Computed values

r2SCAN gives Fe3Ni (No. 123) a ΔEf of -0.04 eV atom⁻¹. r2SCAN+rVV10 gives Pt2S5 (No. 47) a ΔEf of -0.07 eV atom⁻¹. r2SCAN+U gives InMoO3 (No. 148) a ΔEf of -1.91 eV atom⁻¹. r2SCAN+U gives NiPtCr2O6 (R3) a ΔEf of -1.63 eV atom⁻¹. r2SCAN predicts that KNa3CaFe3(PO4)4 (No. 6) has a ΔEf of -2.31 eV atom⁻¹. r2SCAN predicts that Li16Cu32GaGe3Si12 (No. 229) has a ΔEf of -0.20 eV atom⁻¹. r2SCAN gives RbBa3O2 (P21/m) a ΔEf of -1.81 eV atom⁻¹. r2SCAN gives Na4ScAs (No. 139) a ΔEf of -0.49 eV atom⁻¹.